cubic TaN (Fm-3m, No. 225), freestanding (111) thin film (t = 1.14 nm), 9 atomic layers, Ta-terminated on both sides, T = 300 K, transport along [1-21] | PBEsol on rescaled r²SCAN geometries (remark: not checked against measurements) | ballistic conductance per width (Fermi level shifted by -0.2 eV) 12.5 G₀/nm | ballistic conductance per width (Fermi level shifted by -0.1 eV) 13.8 G₀/nm | ballistic conductance per width (Fermi level shifted by +0.1 eV) 14.1 G₀/nm | ballistic conductance per width (Fermi level shifted by +0.2 eV) 14.6 G₀/nm
hexagonal Os (P63/mmc, No. 194), freestanding (0001) thin film (t = 1.08 nm), thickness: 5 atomic layers, top-side adsorbate: ordered H at 7.7 atoms/nm², temperature: 300 K, transport direction: [11-20] | PBEsol + non-self-consistent spin-orbit coupling on rescaled r²SCAN geometries (remark: not checked against measurements) | ballistic conductance per width (Fermi level shifted by -0.2 eV) 15.6 G₀/nm | ballistic conductance per width (Fermi level shifted by -0.1 eV) 16.3 G₀/nm | ballistic conductance per width (Fermi level shifted by +0.1 eV) 17.5 G₀/nm | ballistic conductance per width (Fermi level shifted by +0.2 eV) 17.7 G₀/nm
tetragonal Al3Zr (I4/mmm, No. 139), freestanding (101) thin film (t = 0.44 nm), D0₂₃, 9 atomic layers, symmetric Al termination, cleaved 0.49 Å above the next Al plane, 300 K, transport along [010] | PBEsol on rescaled r²SCAN geometries (remark: not checked against measurements; the relaxation wasn't fully converged; functionals differ widely on its moments) | ballistic conductance per width (Fermi level shifted by -0.2 eV) 3.49 G₀/nm | ballistic conductance per width (Fermi level shifted by -0.1 eV) 3.07 G₀/nm | ballistic conductance per width (Fermi level shifted by +0.1 eV) 3.76 G₀/nm | ballistic conductance per width (Fermi level shifted by +0.2 eV) 4.45 G₀/nm
hexagonal TaSi2 (P6222, No. 180), freestanding (10-10) thin film (t = 1.61 nm), 23-layer slab, Si-terminated on both sides, outermost Si–Si interlayer spacing 0.66 Å before relaxation, transport along [1-210] at 300 K | DFT (r2SCAN) (remark: not checked against measurements) | ballistic conductance per width (Fermi level shifted by -0.2 eV) 4.43 G₀/nm | ballistic conductance per width (Fermi level shifted by -0.1 eV) 4.55 G₀/nm | ballistic conductance per width (Fermi level shifted by +0.1 eV) 5.04 G₀/nm | ballistic conductance per width (Fermi level shifted by +0.2 eV) 4.08 G₀/nm